Computed values

Nb4VC5 (C2/m) by r2SCAN+SOC (remark: doubtful: it includes the strain energy of another functional's geometry) -> formation energy per atom -0.64 eV per atom
TiHfGe2O8 (Imm2) by SevenNet-0 (machine-learned potential) -> formation energy per atom -2.42 eV per atom